First-principles data

Crystal & Symmetry & Theory & Remark & Mixing energy relative to BiSb3 and Sb3As in the R-3m structure [meV atom⁻¹] \\
\hline
BiSb6As & R3m, no. 160 & r2SCAN & doubtful & 10.86 \\